The complex formed by a phosphorus monovacancy and a magnesium substitutional on gallium in GaP (charge -3, spin 1/2, about Cs symmetry, nucleus: P with 4 Ga at 2.35 to 2.51 Å, 2.51 Å from the atom with the most spin, mean of 2 alike) was studied in hybrid DFT (HSE06) (remark: the isotropic part lacks core polarization), where its A_iso(³¹P) equals 252 MHz and its dipolar ³¹P hyperfine coupling T (A∥ = A_iso + 2T) equals 22.2 MHz. Within hybrid DFT (HSE06), Os on Ga's site in β-Ga2O3 in C2/m (charge +2, spin 3/2, on the Ga site with 6 O at a mean 2.00 Å, about Cs symmetry, nucleus: O with 2 Ga at 1.89 Å and 1 Os at 1.94 Å, 1.94 Å from the atom with the most spin) is found to have a ¹⁷O HFC principal value A_ii (lowest in magnitude) of -1.29 MHz, a ¹⁷O principal hyperfine coupling constant (middle by magnitude) of 4.38 MHz, a ¹⁷O A-tensor eigenvalue of largest magnitude of -13.7 MHz and a core spin-polarisation contribution to A_iso(¹⁷O) of 5.73 MHz. Within DFT (r2SCAN), one additional F atom incorporated in an amorphous Ta₅₀N₃₂O₁₈ matrix (in one cell, at the highest saddle of the easiest endless path, with nearby atoms O 2.14, Ta 2.20, O 2.33, O 2.34, Ta 2.35, Ta 2.41 Å away) (remark: a learned potential made the glass; no mode is imaginary here, as the unstable one also moves the host) is found to have a fluorine vibrational wavenumber in the fixed host (lowest of three modes) of 80 cm^-1, a frequency of the second-lowest of the three fluorine vibrational modes with the host held fixed of 242 cm^-1 and a F vib. freq. (highest of 3, fixed host) of 524 cm^-1. Within DFT (r2SCAN), an In atom (neighbours O at 2.07, 2.15, 2.21 and 2.34 Å; nearest metal In at 3.02 Å; 2.2 Å from the defect) with the most spin in its sphere at an O vacancy holding one H (charge 0; as H on metal; the missing O was bonded to 1 In and 3 Zn; nearest metals Zn at 2.0 Å, Zn at 2.0 Å, In at 2.2 Å, Zn at 2.8 Å and In at 3.0 Å) in amorphous In-Ga-Zn oxide (In:Ga:Zn = 3:1:1) (remark: not checked against measurements; a learned potential made the glass; it may ionize in a larger cell; this method's Ga and In couplings were 30 to 70% too small in two measured radicals; the isotropic part lacks core polarization; this form is never the stable one in HSE06) is found to have a ¹¹⁵In isotropic hyperfine coupling constant of 2263 MHz, a weakest principal hyperfine coupling to the indium-115 nucleus of 2209 MHz, a principal hyperfine parameter A_ii of ¹¹⁵In (second largest in magnitude) of 2214 MHz and an A_max(¹¹⁵In) (hyperfine principal value of largest magnitude) of 2365 MHz. the H₃PO₄ + GeF₃(NH₂) reaction yielding NH₃ + P(O)(OH)₂(OGeF₃) in water (undissociated molecules at 1 mol/L in pure water, no explicit solvent) was studied in DLPNO-CCSD(T)/CBS//B3LYP-D4 plus ωB97M-V/SMD solvation (remark: checked against only a few measurements), where its free-energy change ΔG from reactants to products at 25 °C equals 24.9 kJ mol⁻¹. Within r²SCAN+rVV10, wurtzite GaN alloyed with Be and Zr at 25% and 25% of the cation sites, respectively (stress-free, one quasi-random Ga24Be12Zr12N48 cell, uniform polarization reversal through the layered hexagonal structure) (remark: not checked against measurements) is found to have a polarization reversal barrier of 219.5 meV per formula unit, a reaction energy of polarization switching, E_final − E_initial, without dopant rearrangement of 17.7 meV per formula unit and a P_s = ΔP/2 along the c axis of 107.4 μC cm⁻². polar orthorhombic (Pca21) Hf0.5Zr0.5O2 with Sr on 6.25% of the cation sites and compensating vacancies on 3.12% of the O sites (clamped to the polar phase's (111) plane at +2% biaxial strain, in its own lowest orientation, one quasi-random Hf15Zr15Sr2O62 cell) was studied in r²SCAN+rVV10 (remark: not checked against measurements; the best-oriented polar phase is strongly distorted), where its shortest axis of the pseudocubic unit cell equals 5.109 angstrom, its second-longest pseudocubic lattice parameter equals 5.137 angstrom and its longest edge of the pseudocubic cell equals 5.267 angstrom. the gas-phase dissociative ionization e⁻ + VCpF → VF + Cp⁺ + 2 e⁻ was studied in ωB97M-V//ωB97X-D3(BJ) (remark: not checked against measurements; unsure, as CCSD(T) disagrees), where its 0 K thermochemical limit for the reaction equals 12.87 eV.